Pt4Pd4Co (No. 8) by EAM (force field) → K0 270 GPa
δ-Pd2Al3 (P-3m1), (11-20) surface, 8.4 Å film by PBEsol → work function 4.75 eV
LaRu2GeSi (I4mm) by r²SCAN+SOC (remark: doubtful: it includes the strain energy of another functional's geometry) → E_form -0.85 eV atom⁻¹
Al4B3P3As4 (No. 160), neutral phosphorus-on-arsenic antisite (P(As)) (site 4 of 4), supercell of 56 atoms by r2SCAN → calculated widest gap in the density of states around EF 0.810 eV, calculated E_gap (HOMO-LUMO) 0.810 eV
Zn2CdMg2Se5(100) (No. 119), film 4.1 angstroms in thickness by PBEsol+D3 → EA 3.26 eV
In4MnMgSe5S3 (No. 1) by SCAN+rVV10 → calculated band gap 0.00 eV
GaAl2Zn3Au3Ti3 (No. 2) by r2SCAN → average distance between Al and its 12 nearest neighbours 2.804 Å
Co3PtCu3 (R3m) by PBEsol → wavenumber of the lowest-lying optical phonon at the Brillouin zone centre (negative if imaginary) 48.73 cm⁻¹
Sc4InAlN6 (P2/m), neutral O interstitial, 24-atom cell, from the pure elements by r2SCAN → defect formation energy 0.22 eV
ordered In0.625Al0.375As (No. 160), arsenic-site nitrogen (N(As)) (site 3 of 8), 1 in every 24 substituted by PBE0 → calculated widest gap in the density of states around EF 1.133 eV, calculated E_gap (HOMO-LUMO) 1.133 eV
NiCoSi2(001) (No. 4), film 13.3 angstroms in thickness by PBEsol → surface energy 1.53 J/m2
bridgmanite (magnesium metasilicate) by HSE12s → calculated widest gap in the density of states around EF 8.865 eV, calculated E_gap (HOMO-LUMO) 8.865 eV; vs measured: MgSiO3 (enstatite, Pbca): band gap = 8.8 eV (300 K, normal-incidence specular reflectance)
Al3AgCo2 (No. 123) by HSE06 → density of states within about 0.4 eV of the Fermi energy 0.285 states/eV per atom
ordered Hg0.5Mg0.5Te(11-20) (No. 160), film 9.2 angstroms in thickness by r2SCAN → surface energy 0.26 J/m2
ThSi2-type yttrium disilicide, yttrium-site cerium (Ce(Y)), 1 in every 10 substituted by optB88-vdW → density of states within about 0.4 eV of the Fermi energy 0.566 states/eV per atom
Ni4Pt2Co, (100) film, with a thickness of about 8 Å, orientation given in the ordered crystal's own axes by PBEsol → density of states within about 0.2 eV of the Fermi energy 1.523 states/eV per atom, spin polarization near EF -72.92 %, maximum spin magnetic moment on a single atom 1.935 μB